Calculations on YAlO3 (Imma) with B3LYP+D3(BJ)-ATM yield a calculated lowest direct bandgap of 6.453 eV.
With hybrid DFT (HSE06), we obtain for monoclinic YLa3O6 (Cm) a calculated lowest direct bandgap of 5.520 eV.
With hybrid DFT (HSE06), we obtain for TaNbO5 (Pm) (+1.6% biaxial strain in the (001) plane) a calculated lowest direct bandgap of 3.391 eV.
Calculations on trigonal MoW2O9 (P-3m1) with MS2 yield a calculated lowest direct bandgap of 0.650 eV.